First-principles data

Crystal, Space group, Case, Method, Remark, Result
ZnInGaO4, R3m, "vacancy on Zn's site, ordered model, charge -2, no free-carrier scattering, 1e20 defects/cm³", r2SCAN + T-matrix and Boltzmann transport, "this method missed its lab check on dopants that give free carriers; the defect's scattering is probably a little low; the real, disordered material conducts heat much less well; a lower structure may have been missed; this charge state may not be the stable one", in-plane (⊥ c) lattice thermal conductivity at room temperature 19.9 W/m-K; c-axis lattice thermal conductivity κL at room temperature 15.8 W/m-K
monoclinic (P21/c) Hf0.5Zr0.5O2 with Lu on 6.25% of the cation sites and compensating vacancies on 1.56% of the O sites, -, "stress-free, one quasi-random Hf15Zr15Lu2O63 cell", r²SCAN, not checked against measurements, shortest pseudocubic lattice parameter 5.153 Å; intermediate pseudocubic lattice parameter 5.202 Å; longest pseudocubic lattice constant 5.325 Å
a single Ru adatom on bare ZrN(100), -, -, RPBE, the same calculation in r2SCAN+rVV10 missed its lab check on metal adatoms; the program warned about an electronic state, "adatom adsorption energy, E_ads = E(slab+atom) − E(slab) − E(atom) -3.973 eV"
polar orthorhombic (Pca21) ZrO₂ with Ge on 6.25% of the cation sites, -, "ε = +2% (biaxial), (001) film, Zr₃₀Ge₂O₆₄ SQS supercell, uniform P reversal along the tetragonal-mediated path", r2SCAN+rVV10, not checked against measurements; the path passes a structure below both polar states, polarization switching barrier 12.0 meV per formula unit
β-Ga2O3 (C2/m) with Tl on 8.33% of the Ga sites (3.2×10²¹ cm⁻³), -, "periodic array of neutral dopants, site beside 6 O, at the undoped r2SCAN lattice, site symmetry m, no spin-orbit coupling", HSE06 on r2SCAN geometries, this method missed its lab check, computed doping-induced band gap change between the host-like band edges -0.326 eV
unsupported 5-cation-layer slab model of the rutile (P42/mnm) SnO₂ (110) surface, -, nothing adsorbed on either face, one-shot HSE06 on r2SCAN+rVV10 orbitals and geometries, not checked against measurements; the k-mesh can miss a band edge, IP (average of both sides) 8.57 eV
am-In₂O₃, -, "O atom (neighbours In at 2.04 Å (which has 5 O), In at 2.24 Å (5 O), In at 2.26 Å (6 O), In at 2.29 Å (7 O); 2.7 Å from the defect) at an O vacancy (charge 0; the missing O was bonded to 4 In; nearest metals In at 1.6 Å, In at 1.8 Å, In at 2.4 Å, In at 2.5 Å and In at 3.7 Å), 1 eV line broadening, absolute energy scale set by the measured peak of ZnO", r2SCAN with a full core hole, not checked against measurements; a learned potential made the glass, O K-edge absorption intensity at the top of peak 1 of 4 (as a cross section) 0.99 Mb; σ_abs at O K-edge peak 2 of 4 0.70 Mb; O K-edge absorption cross section at the 3rd of 4 peaks 0.64 Mb; O K-edge absorption cross section at the 4th of 4 peaks 0.44 Mb
(Si2Ga)≡N• dangling bond near the Si₃N₄/polar GaN interfaces, -, "1.5 Å into the amorphous Si3N4 from interface 1, the Ga face, (0001), of GaN against Si3N4, total charge 0, reaction: N-H → bare N + H on a nearby anion", HSE06 + transition-state theory with a kT/h prefactor, one path at one site in one model; not checked against measurements, "common logarithm of the forward rate coefficient in s⁻¹, with zero-point correction, at 125 °C 9.6; common logarithm of the forward rate coefficient in s⁻¹, with zero-point correction, at 400 °C 11.2; log10 of the ZPE-corrected reverse rate constant in s⁻¹ at 125 °C 11.0; log10 of the ZPE-corrected reverse rate constant in s⁻¹ at 400 °C 12.0"
surface reaction HCOOH_ads → CHOH_ads + O_ads on single-crystal W(110), -, -, harmonic transition-state theory on RPBE//rev-vdW-DF2, -, "log10 of the rate constant of the forward reaction in s⁻¹ at 200 °C 9.7; log10 of the rate constant of the forward reaction in s⁻¹ at 300 °C 10.3; log10 of the rate constant of the forward reaction in s⁻¹ at 400 °C 10.8; 300 °C reverse rate constant per site at unit coverages, log10(k/s⁻¹) -1.7; base-10 logarithm of the reactive sticking coefficient at 300 °C -1.1"
Ga substituting for one Mo atom at a depth of 4.4 Å in Mo(110), -, -, RPBE on rescaled rev-vdW-DF2 geometries, the same calculation in rev-vdW-DF2 missed its lab check on pure metals, "substitution energy of Ga for Mo (Ga referenced to gas-phase GaH₃ minus 3/2 H₂, Mo to solid Mo) -1.21 eV"
"nitrogen incorporated in place of oxygen in an amorphous oxide of In, Ga and Zn in the atomic ratio 2:1:3", -, where the host O had one 1.89 Å bond to Zn and two bonds to In of 2.05 and 2.12 Å, HSE06 (relaxed in HSE06), "a learned potential made the glass; not checked against measurements, and a related check on crystals missed; one site in one model", Ec − ε(+/0) 0.43 eV; Ec − ε(0/−) -0.01 eV; ε(+/−) − Ev 1.86 eV; ε(+/0) − Ev 1.64 eV; ε(0/−) − Ev 2.08 eV
titanium(IV) carbide, Fm3̄m, "oxygen atoms randomly occupying carbon lattice sites, c = 5.8/100 per lattice site, or 12% relative to C sites only, static ions, directional average", r2SCAN + Kubo-Greenwood on PBEsol geometries, not checked against measurements; the extrapolation to zero broadening is over 20% unsure, ρ_res 52.7 μΩ·cm; ρ_res/c (c = defect concentration) 9.1 μΩ cm per % of sites
"bare Si₀.₇₅Ge₀.₂₅(001)-2×1 surface, epitaxially strained to silicon (−1.0%)", -, "reaction SiH2Cl2(g) → SiHCl2* + H* (dissociative adsorption) at the two atoms of one dimer (bare Ge and bare Ge), in-plane supercell area 2.36 nm²", rev-vdW-DF2//r2SCAN+rVV10, not checked against measurements; one random arrangement of the alloy, "adsorption energy of the reactant before it reacts (negative values mean binding) -0.44 eV; reaction energy ΔE, separated reactants → product -1.49 eV"
"H atom transfer from adsorbed H₂O to the Si-terminated (112) surface of tetragonal MoSi₂, leaving OH*", -, -, rev-vdW-DF2, -, "dTS(O-H), breaking bond 1.27 Å; imaginary frequency of the transition state (magnitude, rigid slab) 1214 cm-1; Q_ads^TS (Bader, net) -0.45 e; ΔE_ZPE‡ for the forward reaction -0.16 eV"
pristine TiN(100), -, "ordered monolayer of the thiol C11H24S (R-SH → RS* + ½ H2, R = undecyl)", r2SCAN+rVV10 on rev-vdW-DF2 geometries, this kind of calculation missed its lab check, "grafting density giving the lowest per-molecule energy (of 3.2, 3.74 and 4.48) 4.48 molecules/nm²"
"(0001)-oriented wurtzite-phase ZnO, surface-hydroxylated to 5.6 bridging OH groups/nm²", -, "Zn atom (in C2H5O3Zn; bonded to C, and to 2 O of the surface) of the adsorbed product of the step O-ZnEt* + O3 → O-Zn(CH2CH2-OOOH)* (earlier: ZnEt2 binds at O-H and loses Et as C2H6), adsorbate coverage of 0.92 per nm²", r2SCAN+rVV10, the slab has an unscreened polarization field; the product may have lower forms, bonded Zn–C distance 1.96 Å; minimum Zn–O bond distance to the substrate 1.87 Å; d_max(Zn–O) to the surface 2.02 Å; z − z(top heavy atom of the adsorbate-free surface) 1.3 Å